When NaBiHf2O6 (P4mm) is calculated with MACE-MPA-0 (machine-learned potential), the volume is 14.3 Å3/atom.